Simulation summary

| compound | system | theory | remark | E_sol (α-Al2O3 and m-ZrO₂ references) [eV per Al] | change in vacuum-level discontinuity on dopant incorporation (surface near the dopants minus remote surface) [eV] |
|---|---|---|---|---|---|
| m-ZrO₂ (1̄11) slab in vacuum (P21/c, 6 cation layers) | 2×1 cell, bare, 2 Al on Zr sites and 1 O vacancy per 89 Å² cell, dopants in the outermost cation layer | r2SCAN+rVV10 | not checked against measurements | 0.687 | -0.39 |